Simulation summary

r2SCAN predicts that Y2SnTe4 [Cm] (under 2 GPa pressure) has a mh* (harmonic average over directions) of 0.676 mₑ.
r²SCAN+SOC gives SnHg3S4 [P-43m] (-1% biaxial strain in the (001) plane) (remark: doubtful) a mh* (harmonic average over directions) of 0.947 mₑ.
r2SCAN predicts that YInTi2O7 [Imma] (remark: doubtful) has a mh* (harmonic average over directions) of 1.017 mₑ.
AK13 gives BaNiO2 [Cmcm] (+1.6% (100) biaxial strain) (remark: doubtful) a mh* (harmonic average over directions) of 1.805 mₑ.